We ran LDA on an SnS-type monolayer of GeS in its polar form (doped by two symmetric gates, carriers at 300 K, atoms held fixed) (remark: not checked against measurements; rough if the carriers fill a light pocket) and found that its μ − E_VBM at an areal hole density of 10×10¹³ cm⁻² is -444 meV, its μ − E_VBM at an areal hole density of 3×10¹³ cm⁻² is -160 meV, its μ − E_VBM at an areal hole density of 1×10¹³ cm⁻² is -54 meV, its Fermi-level offset EF − Ec at an n-type sheet carrier concentration of 1×10¹³ cm⁻² is 73 meV and its Fermi-level offset EF − Ec at an n-type sheet carrier concentration of 3×10¹³ cm⁻² is 92 meV.

When an SnS-type monolayer of SnTe in its polar form (doped by two symmetric gates, carriers at 300 K, atoms held fixed) is calculated with r²SCAN+rVV10 (remark: not checked against measurements; rough if the carriers fill a light pocket), the μ − E_VBM at an areal hole density of 10×10¹³ cm⁻² is -464 meV, the μ − E_VBM at an areal hole density of 3×10¹³ cm⁻² is -251 meV, the μ − E_VBM at an areal hole density of 1×10¹³ cm⁻² is -141 meV, the Fermi-level offset EF − Ec at an n-type sheet carrier concentration of 1×10¹³ cm⁻² is 14 meV and the Fermi-level offset EF − Ec at an n-type sheet carrier concentration of 3×10¹³ cm⁻² is 66 meV.

We ran PBEsol with spin-orbit coupling on an NbOI2-type monolayer of NbOBr2 in its polar form (doped by two symmetric gates, carriers at 300 K, atoms held fixed) (remark: not checked against measurements; rough if the carriers fill a light pocket) and found that its μ − E_VBM at an areal hole density of 10×10¹³ cm⁻² is -3 meV, its μ − E_VBM at an areal hole density of 3×10¹³ cm⁻² is 37 meV, its μ − E_VBM at an areal hole density of 1×10¹³ cm⁻² is 68 meV, its Fermi-level offset EF − Ec at an n-type sheet carrier concentration of 1×10¹³ cm⁻² is 18 meV and its Fermi-level offset EF − Ec at an n-type sheet carrier concentration of 3×10¹³ cm⁻² is 75 meV.